Simulation summary

Nb-doped 2H-WS2 (P63/mmc, 12.5% of W sites substituted, 2.3×10²¹ cm⁻³), layered bulk, periodic dopants (q = 0), undoped r2SCAN+rVV10 cell, w/o SOC
functional: LAK on r²SCAN+rVV10 geometries
remark: not checked against measurements
average energy above the valence band maximum of the Nb d level in the conduction band: 2.71 eV
E_min − E_VBM for the Nb d level in the conduction band: 2.25 eV
highest energy of the Nb d manifold in the CB relative to the VB edge: 3.20 eV
Nb d-level occupancy (level in the CB): 0.0 %
proportion of the niobium d level in the conduction band residing on niobium: 38 %